Relaxed structures from a DFT study of Sb on Pt's site at the 1/2⟨110⟩ 60° dislocation in Pt (Fm-3m)

They can include metastable forms and reference structures, such as a clean host or a free molecule. Learned potentials proposed many of the starting structures, and made any amorphous part.

The defect in the dipole's cell (Pt629Sb), relaxed in PBEsol with the first 414 atoms held:
630
Lattice="42.2779 0 -0.6929 1.1936 27.1104 0.6847 0 0 8.3149" pbc="T T T"
Pt 19.886 1.14 -0.294
Pt 40.86 10.074 -0.264
Pt 42.398 12.442 -0.335
Pt 14.929 1.365 -0.198
Pt 28.166 5.28 -0.194
Pt 23.306 5.441 -0.23
Pt 25.012 7.633 -0.173
Pt 39.349 7.726 -0.17
Pt 36.134 9.88 -0.16
Pt 41.211 3.319 -0.053
Pt 37.839 5.403 -0.083
Pt 29.799 7.508 -0.136
Pt 34.577 7.553 -0.115
Pt 31.403 9.778 -0.118
Pt 26.667 9.852 -0.117
Pt 23.578 12.271 -0.046
Pt 20.491 14.74 0.061
Pt 22.11 16.962 0.119
Pt 6.497 8.136 0.16
Pt 19.104 19.406 0.208
Pt 20.867 21.591 0.25
Pt 3.283 10.302 0.276
Pt 22.611 23.738 0.27
Pt 1.832 7.935 0.397
Pt 19.376 26.111 0.375
Pt 3.902 3.552 0.641
Pt 0.425 5.613 0.55
Pt 2.385 1.282 0.67
Pt 5.384 5.79 0.67
Pt 7.409 1.505 0.841
Pt 22.359 1.022 1.047
Pt 17.409 1.259 1.143
Pt 24.053 3.176 1.091
Pt 12.444 1.446 1.191
Pt 19.124 3.394 1.151
Pt 9.064 3.68 1.159
Pt 30.59 5.237 1.244
Pt 25.738 5.352 1.16
Pt 20.866 5.542 1.173
Pt 15.929 5.752 1.247
Pt 27.405 7.556 1.227
Pt 22.625 7.728 1.214
Pt 41.734 7.829 1.162
Pt 38.498 9.97 1.181
Pt 14.135 3.605 1.255
Pt 35.419 5.313 1.308
Pt 40.266 5.507 1.277
Pt 10.762 5.854 1.346
Pt 32.19 7.507 1.269
Pt 36.963 7.631 1.253
Pt 17.899 7.949 1.26
Pt 13.284 8.148 1.343
Pt 29.034 9.793 1.27
Pt 33.769 9.811 1.255
Pt 24.306 9.941 1.27
Pt 19.616 10.17 1.302
Pt 25.925 12.167 1.324
Pt 42.171 1.156 1.377
Pt 8.763 8.133 1.436
Pt 14.958 10.408 1.369
Pt 21.236 12.392 1.36
Pt 16.558 12.638 1.411
Pt 22.828 14.614 1.423
Pt 2.049 26.11 1.411
Pt 7.009 26.345 1.436
Pt 10.299 10.499 1.458
Pt 11.866 12.784 1.473
Pt 18.149 14.861 1.467
Pt 13.451 15.044 1.499
Pt 8.742 15.061 1.545
Pt 19.773 17.083 1.526
Pt 15.062 17.283 1.539
Pt 10.327 17.362 1.539
Pt 7.154 19.589 1.536
Pt 3.893 21.74 1.505
Pt 8.726 21.892 1.52
Pt 5.439 24.047 1.453
Pt 5.625 10.413 1.583
Pt 7.17 12.741 1.56
Pt 4.032 14.919 1.631
Pt 5.595 17.263 1.58
Pt 21.477 19.298 1.577
Pt 16.719 19.502 1.596
Pt 11.931 19.631 1.558
Pt 13.566 21.857 1.617
Pt 10.327 24.161 1.561
Pt 4.186 8.041 1.68
Pt 0.937 10.184 1.742
Pt 2.468 12.557 1.679
Pt 18.426 21.693 1.653
Pt 20.14 23.853 1.695
Pt 15.229 24.049 1.711
Pt 21.849 25.993 1.715
Pt 11.971 26.372 1.709
Pt 16.908 26.219 1.792
Pt 2.878 5.714 1.933
Pt 1.406 3.435 2.005
Pt 4.893 1.414 2.082
Pt 6.46 3.672 2.175
Pt 42.398 12.442 2.437
Pt 19.886 1.14 2.478
Pt 9.943 1.492 2.474
Pt 21.594 3.28 2.498
Pt 23.306 5.441 2.541
Pt 40.859 10.074 2.507
Pt 14.929 1.365 2.573
Pt 16.637 3.508 2.587
Pt 28.166 5.28 2.577
Pt 18.411 5.65 2.59
Pt 8.079 5.824 2.644
Pt 29.799 7.508 2.636
Pt 25.012 7.633 2.599
Pt 39.349 7.726 2.602
Pt 20.252 7.835 2.617
Pt 36.134 9.88 2.612
Pt 41.211 3.319 2.719
Pt 11.615 3.668 2.662
Pt 37.839 5.403 2.688
Pt 13.394 5.828 2.683
Pt 34.577 7.553 2.657
Pt 15.576 8.061 2.684
Pt 31.403 9.778 2.654
Pt 26.667 9.852 2.654
Pt 21.955 10.049 2.667
Pt 17.285 10.295 2.717
Pt 23.578 12.271 2.726
Pt 11.017 8.177 2.773
Pt 12.629 10.482 2.798
Pt 18.898 12.518 2.77
Pt 14.214 12.732 2.826
Pt 20.491 14.74 2.833
Pt 2.986 23.939 2.84
Pt 4.534 26.236 2.789
Pt 6.497 8.136 2.932
Pt 7.97 10.47 2.898
Pt 9.519 12.784 2.899
Pt 15.803 14.967 2.87
Pt 11.096 15.078 2.904
Pt 22.11 16.962 2.891
Pt 17.423 17.193 2.923
Pt 7.96 17.331 2.938
Pt 12.695 17.344 2.923
Pt 4.767 19.512 2.939
Pt 9.541 19.634 2.925
Pt 6.312 21.83 2.886
Pt 11.142 21.902 2.95
Pt 7.883 24.131 2.87
Pt 9.486 26.403 2.935
Pt 3.283 10.302 3.048
Pt 4.817 12.664 3.001
Pt 6.387 15.004 2.968
Pt 3.231 17.173 3.01
Pt 19.104 19.406 2.98
Pt 14.325 19.58 2.967
Pt 20.867 21.591 3.021
Pt 15.994 21.783 3.035
Pt 22.611 23.738 3.042
Pt 12.779 24.121 3.044
Pt 1.679 14.814 3.077
Pt 17.681 23.958 3.103
Pt 19.376 26.111 3.147
Pt 1.832 7.935 3.169
Pt 14.443 26.308 3.173
Pt 0.425 5.613 3.322
Pt 2.385 1.282 3.441
Pt 3.902 3.552 3.412
Pt 5.385 5.79 3.442
Pt 7.409 1.505 3.613
Pt 22.359 1.022 3.818
Pt 17.409 1.259 3.915
Pt 24.053 3.176 3.863
Pt 19.124 3.394 3.923
Pt 9.064 3.68 3.931
Pt 25.738 5.352 3.931
Pt 20.866 5.543 3.944
Pt 41.734 7.829 3.933
Pt 12.444 1.446 3.963
Pt 14.135 3.605 4.027
Pt 30.59 5.237 4.016
Pt 40.266 5.507 4.048
Pt 15.929 5.752 4.018
Pt 32.19 7.507 4.04
Pt 27.405 7.556 3.998
Pt 36.963 7.631 4.025
Pt 22.625 7.728 3.986
Pt 17.9 7.949 4.032
Pt 29.034 9.793 4.042
Pt 33.769 9.811 4.026
Pt 24.306 9.941 4.042
Pt 38.498 9.97 3.953
Pt 42.171 1.156 4.149
Pt 35.419 5.313 4.079
Pt 10.763 5.854 4.118
Pt 13.284 8.148 4.114
Pt 19.616 10.17 4.074
Pt 14.958 10.408 4.14
Pt 25.925 12.167 4.095
Pt 21.236 12.392 4.132
Pt 8.763 8.133 4.208
Pt 10.299 10.499 4.23
Pt 16.558 12.638 4.183
Pt 11.866 12.784 4.245
Pt 22.828 14.614 4.195
Pt 18.149 14.861 4.239
Pt 5.439 24.047 4.225
Pt 2.049 26.11 4.182
Pt 7.009 26.345 4.208
Pt 7.17 12.741 4.331
Pt 13.451 15.044 4.271
Pt 8.742 15.061 4.316
Pt 19.773 17.083 4.298
Pt 15.062 17.283 4.311
Pt 10.327 17.362 4.311
Pt 21.477 19.298 4.349
Pt 7.153 19.589 4.308
Pt 11.931 19.631 4.33
Pt 3.893 21.74 4.277
Pt 8.726 21.892 4.292
Pt 10.327 24.161 4.332
Pt 5.625 10.413 4.355
Pt 2.468 12.557 4.45
Pt 4.032 14.919 4.403
Pt 5.595 17.263 4.352
Pt 16.719 19.502 4.367
Pt 18.426 21.693 4.425
Pt 13.566 21.857 4.389
Pt 4.186 8.041 4.452
Pt 0.937 10.184 4.514
Pt 20.14 23.853 4.467
Pt 15.229 24.049 4.482
Pt 21.849 25.992 4.487
Pt 11.971 26.372 4.48
Pt 16.908 26.219 4.564
Pt 2.878 5.714 4.705
Pt 1.406 3.435 4.777
Pt 4.894 1.414 4.854
Pt 6.46 3.672 4.947
Pt 19.886 1.14 5.25
Pt 9.943 1.492 5.246
Pt 42.398 12.442 5.208
Pt 14.929 1.365 5.345
Pt 21.594 3.28 5.27
Pt 28.166 5.28 5.349
Pt 23.306 5.441 5.313
Pt 40.859 10.074 5.279
Pt 16.638 3.508 5.359
Pt 11.615 3.668 5.433
Pt 18.412 5.65 5.362
Pt 8.079 5.824 5.416
Pt 29.799 7.508 5.408
Pt 25.012 7.633 5.37
Pt 34.577 7.553 5.428
Pt 39.349 7.726 5.373
Pt 20.252 7.835 5.389
Pt 31.403 9.778 5.425
Pt 26.667 9.852 5.426
Pt 36.134 9.88 5.384
Pt 21.955 10.049 5.439
Pt 41.211 3.319 5.491
Pt 37.839 5.403 5.46
Pt 13.394 5.828 5.455
Pt 15.576 8.061 5.456
Pt 11.017 8.177 5.545
Pt 17.285 10.295 5.489
Pt 23.578 12.271 5.498
Pt 18.898 12.518 5.542
Pt 12.629 10.482 5.569
Pt 14.214 12.732 5.597
Pt 20.491 14.74 5.604
Pt 15.803 14.967 5.641
Pt 2.986 23.939 5.612
Pt 7.883 24.131 5.642
Pt 4.534 26.236 5.56
Pt 6.497 8.136 5.703
Pt 7.97 10.47 5.67
Pt 9.519 12.784 5.67
Pt 6.387 15.004 5.739
Pt 11.096 15.078 5.675
Pt 22.11 16.962 5.663
Pt 17.423 17.193 5.695
Pt 7.96 17.331 5.71
Pt 12.695 17.344 5.695
Pt 4.767 19.512 5.711
Pt 9.541 19.634 5.697
Pt 14.325 19.58 5.739
Pt 6.312 21.83 5.658
Pt 11.142 21.902 5.722
Pt 9.486 26.403 5.706
Pt 3.283 10.302 5.819
Pt 4.817 12.664 5.772
Pt 1.679 14.814 5.848
Pt 3.231 17.173 5.782
Pt 19.104 19.406 5.751
Pt 20.867 21.591 5.793
Pt 15.994 21.783 5.807
Pt 22.61 23.738 5.813
Pt 12.779 24.121 5.815
Pt 1.832 7.935 5.94
Pt 17.68 23.958 5.875
Pt 19.376 26.111 5.919
Pt 14.443 26.308 5.944
Pt 0.425 5.613 6.093
Pt 2.385 1.282 6.213
Pt 3.902 3.552 6.184
Pt 5.385 5.79 6.213
Pt 7.409 1.505 6.384
Pt 22.359 1.022 6.59
Pt 24.053 3.176 6.634
Pt 17.409 1.259 6.687
Pt 12.444 1.446 6.735
Pt 19.124 3.394 6.695
Pt 9.064 3.68 6.702
Pt 25.738 5.352 6.703
Pt 20.866 5.543 6.716
Pt 41.734 7.829 6.705
Pt 38.498 9.97 6.725
Pt 14.135 3.605 6.798
Pt 30.59 5.237 6.788
Pt 40.266 5.507 6.82
Pt 15.929 5.752 6.79
Pt 32.19 7.507 6.812
Pt 27.405 7.556 6.77
Pt 36.963 7.631 6.797
Pt 22.625 7.728 6.758
Pt 17.9 7.949 6.803
Pt 29.034 9.793 6.814
Pt 33.769 9.811 6.798
Pt 24.306 9.941 6.814
Pt 19.616 10.17 6.846
Pt 42.171 1.156 6.921
Pt 35.419 5.313 6.851
Pt 10.762 5.854 6.889
Pt 13.284 8.148 6.886
Pt 14.958 10.408 6.912
Pt 25.925 12.167 6.867
Pt 21.236 12.392 6.904
Pt 8.763 8.133 6.98
Pt 10.299 10.499 7.002
Pt 16.558 12.638 6.954
Pt 11.866 12.784 7.017
Pt 22.828 14.614 6.966
Pt 18.149 14.861 7.011
Pt 13.451 15.044 7.042
Pt 3.893 21.74 7.048
Pt 5.439 24.047 6.996
Pt 2.049 26.11 6.954
Pt 7.009 26.345 6.979
Pt 5.625 10.413 7.126
Pt 7.17 12.741 7.103
Pt 8.742 15.061 7.088
Pt 19.773 17.083 7.07
Pt 5.595 17.263 7.123
Pt 15.062 17.283 7.083
Pt 10.327 17.362 7.083
Pt 21.477 19.298 7.12
Pt 16.719 19.502 7.139
Pt 7.153 19.589 7.08
Pt 11.931 19.631 7.101
Pt 8.726 21.892 7.063
Pt 10.327 24.161 7.104
Pt 4.186 8.041 7.224
Pt 2.468 12.557 7.222
Pt 4.032 14.919 7.174
Pt 18.426 21.693 7.196
Pt 13.566 21.857 7.16
Pt 20.14 23.853 7.239
Pt 0.937 10.184 7.286
Pt 15.229 24.049 7.254
Pt 21.849 25.992 7.259
Pt 16.908 26.219 7.336
Pt 11.971 26.372 7.252
Pt 1.406 3.435 7.549
Pt 2.878 5.714 7.477
Pt 4.893 1.414 7.625
Pt 6.46 3.672 7.718
Pt 9.943 1.492 8.018
Pt 21.594 3.28 8.042
Pt 16.637 3.508 8.131
Pt 18.411 5.65 8.134
Pt 11.615 3.668 8.205
Pt 8.079 5.824 8.187
Pt 13.393 5.828 8.227
Pt 20.252 7.835 8.16
Pt 15.576 8.061 8.227
Pt 21.955 10.049 8.211
Pt 11.017 8.177 8.317
Pt 17.285 10.295 8.261
Pt 12.629 10.482 8.341
Pt 18.898 12.518 8.314
Pt 4.533 26.236 8.332
Pt 7.97 10.47 8.442
Pt 14.214 12.732 8.369
Pt 9.519 12.784 8.442
Pt 15.803 14.967 8.413
Pt 11.096 15.078 8.447
Pt 6.312 21.83 8.429
Pt 2.986 23.939 8.384
Pt 7.883 24.131 8.414
Pt 4.817 12.664 8.544
Pt 6.387 15.004 8.511
Pt 17.423 17.193 8.467
Pt 7.96 17.331 8.482
Pt 12.695 17.344 8.467
Pt 4.767 19.512 8.483
Pt 9.541 19.634 8.468
Pt 14.325 19.58 8.511
Pt 11.142 21.902 8.493
Pt 9.485 26.403 8.478
Pt 1.679 14.814 8.62
Pt 3.231 17.173 8.554
Pt 15.994 21.783 8.578
Pt 17.68 23.958 8.647
Pt 12.779 24.121 8.587
Pt 14.443 26.308 8.716
Pt 24.824 0.921 -0.371
Pt 29.762 0.774 -0.276
Pt 26.503 3.092 -0.289
Pt 39.264 14.587 -0.265
Pt 37.7 12.22 -0.213
Pt 31.409 2.976 -0.127
Pt 33.006 5.248 -0.095
Pt 28.277 12.092 -0.077
Pt 32.985 12.08 -0.122
Pt 29.862 14.354 -0.053
Pt 34.559 14.392 -0.142
Pt 34.723 0.793 0.003
Pt 39.688 1.037 0.013
Pt 36.29 3.097 -0.027
Pt 25.169 14.496 0.01
Pt 26.774 16.727 0.05
Pt 31.439 16.653 -0.045
Pt 28.459 18.99 0.073
Pt 30.805 21.281 0.09
Pt 23.829 19.178 0.158
Pt 25.774 21.38 0.17
Pt 27.578 23.541 0.17
Pt 29.283 25.707 0.234
Pt 32.623 23.442 0.283
Pt 24.323 25.879 0.278
Pt 34.324 25.621 0.63
Pt 37.851 23.595 0.813
Pt 42.805 23.829 0.781
Pt 39.352 25.869 0.758
Pt 36.41 21.335 0.869
Pt 41.324 21.534 0.877
Pt 27.286 0.841 1.021
Pt 39.909 19.211 1.026
Pt 40.051 12.329 1.113
Pt 41.609 14.702 1.059
Pt 38.452 16.843 1.135
Pt 28.955 3.022 1.155
Pt 35.342 12.133 1.224
Pt 36.918 14.465 1.184
Pt 35.245 18.983 1.24
Pt 32.249 0.731 1.284
Pt 33.849 3.007 1.334
Pt 30.631 12.062 1.289
Pt 32.21 14.361 1.291
Pt 33.764 16.679 1.275
Pt 37.195 0.908 1.41
Pt 38.744 3.204 1.354
Pt 27.514 14.404 1.366
Pt 29.105 16.655 1.389
Pt 30.731 18.958 1.411
Pt 24.444 16.836 1.473
Pt 26.156 19.069 1.502
Pt 28.262 21.307 1.519
Pt 33.672 21.315 1.546
Pt 30.087 23.486 1.54
Pt 2.384 19.417 1.59
Pt 23.313 21.48 1.6
Pt 25.088 23.632 1.605
Pt 26.799 25.782 1.619
Pt 0.871 17.069 1.683
Pt 31.779 25.667 1.742
Pt 35.279 23.446 2.1
Pt 36.835 25.723 2.136
Pt 41.838 25.99 2.123
Pt 40.333 23.713 2.195
Pt 42.283 19.314 2.338
Pt 38.884 21.43 2.294
Pt 24.823 0.921 2.4
Pt 40.796 16.961 2.444
Pt 29.756 0.785 2.498
Pt 26.502 3.093 2.484
Pt 39.264 14.586 2.506
Pt 37.549 19.107 2.508
Pt 31.41 2.979 2.646
Pt 32.984 12.077 2.647
Pt 37.7 12.219 2.558
Pt 34.56 14.386 2.625
Pt 36.115 16.71 2.591
Pt 36.289 3.094 2.745
Pt 33.006 5.248 2.677
Pt 28.277 12.093 2.694
Pt 29.862 14.354 2.717
Pt 31.435 16.639 2.727
Pt 32.98 18.994 2.733
Pt 34.718 0.788 2.775
Pt 39.681 1.034 2.784
Pt 25.169 14.496 2.781
Pt 26.772 16.725 2.82
Pt 28.453 18.985 2.843
Pt 30.906 21.289 2.848
Pt 23.828 19.177 2.93
Pt 25.768 21.379 2.943
Pt 1.472 21.638 2.917
Pt 27.575 23.546 2.939
Pt 32.641 23.454 3.035
Pt 29.28 25.711 3.004
Pt 24.322 25.879 3.05
Pt 34.316 25.617 3.397
Pt 39.339 25.862 3.528
Pt 36.359 21.334 3.63
Pt 41.325 21.533 3.647
Pt 37.83 23.582 3.585
Pt 42.803 23.829 3.552
Pt 27.285 0.842 3.795
Pt 41.609 14.703 3.831
Pt 39.907 19.209 3.794
Pt 28.955 3.021 3.929
Pt 40.051 12.329 3.885
Pt 38.451 16.841 3.903
Pt 35.342 12.128 3.995
Pt 36.916 14.462 3.953
Pt 33.772 16.637 4.044
Pt 35.241 18.982 4.012
Pt 32.248 0.726 4.057
Pt 33.848 3.005 4.105
Pt 38.743 3.204 4.125
Pt 30.63 12.059 4.061
Pt 32.208 14.346 4.062
Pt 27.514 14.402 4.137
Pt 37.192 0.905 4.182
Pt 29.101 16.653 4.162
Pt 24.443 16.836 4.245
Pt 30.723 18.96 4.176
Pt 26.155 19.068 4.274
Pt 28.259 21.306 4.27
Pt 33.571 21.288 4.319
Pt 30.085 23.487 4.297
Pt 2.384 19.417 4.363
Pt 23.313 21.48 4.373
Pt 25.088 23.631 4.377
Pt 26.798 25.782 4.391
Pt 0.871 17.069 4.455
Pt 31.776 25.658 4.502
Pt 35.264 23.45 4.852
Pt 36.831 25.718 4.908
Pt 41.836 25.99 4.894
Pt 40.33 23.712 4.963
Pt 42.28 19.314 5.11
Pt 38.882 21.428 5.054
Pt 24.824 0.921 5.173
Pt 40.795 16.96 5.216
Pt 29.764 0.769 5.272
Pt 26.503 3.092 5.256
Pt 37.7 12.219 5.33
Pt 39.263 14.586 5.278
Pt 37.556 19.097 5.271
Pt 31.409 2.975 5.417
Pt 33.005 5.248 5.448
Pt 32.985 12.075 5.421
Pt 34.56 14.381 5.4
Pt 36.114 16.697 5.357
Pt 34.72 0.789 5.546
Pt 36.288 3.095 5.515
Pt 28.277 12.091 5.466
Pt 29.861 14.351 5.49
Pt 31.43 16.627 5.499
Pt 32.981 18.939 5.486
Pt 39.687 1.038 5.553
Pt 25.169 14.496 5.553
Pt 26.773 16.726 5.593
Pt 28.454 18.985 5.615
Pt 30.79 21.279 5.616
Pt 23.829 19.177 5.701
Pt 25.772 21.379 5.715
Pt 1.471 21.638 5.689
Pt 27.578 23.542 5.708
Pt 32.6 23.424 5.814
Pt 29.28 25.708 5.775
Pt 24.322 25.879 5.822
Pt 34.315 25.609 6.172
Pt 42.802 23.828 6.323
Pt 39.349 25.868 6.298
Pt 36.402 21.328 6.397
Pt 41.318 21.533 6.419
Pt 37.844 23.589 6.354
Pt 27.288 0.838 6.565
Pt 41.609 14.702 6.602
Pt 39.906 19.208 6.567
Pt 28.956 3.02 6.699
Pt 40.051 12.329 6.656
Pt 36.916 14.465 6.727
Pt 38.448 16.84 6.677
Pt 32.251 0.724 6.827
Pt 30.63 12.059 6.833
Pt 35.342 12.132 6.768
Pt 32.208 14.352 6.837
Pt 33.763 16.65 6.831
Pt 35.266 18.943 6.772
Pt 33.848 3.006 6.876
Pt 38.747 3.207 6.897
Pt 27.513 14.4 6.909
Pt 29.101 16.65 6.936
Pt 30.731 18.956 6.947
Pt 37.21 0.921 6.952
Pt 24.444 16.836 7.017
Pt 26.156 19.067 7.047
Pt 2.384 19.417 7.134
Pt 28.259 21.305 7.051
Sb 33.738 21.346 7.053
Pt 23.312 21.48 7.144
Pt 30.075 23.483 7.081
Pt 25.088 23.631 7.148
Pt 0.871 17.069 7.226
Pt 26.8 25.78 7.163
Pt 31.782 25.643 7.282
Pt 35.313 23.471 7.656
Pt 40.336 23.716 7.736
Pt 36.865 25.747 7.675
Pt 41.841 25.992 7.665
Pt 38.885 21.43 7.833
Pt 42.281 19.314 7.881
Pt 40.795 16.96 7.988
Pt 36.114 16.704 8.143
Pt 37.557 19.098 8.053
Pt 32.985 19.091 8.259
Pt 1.47 21.638 8.459
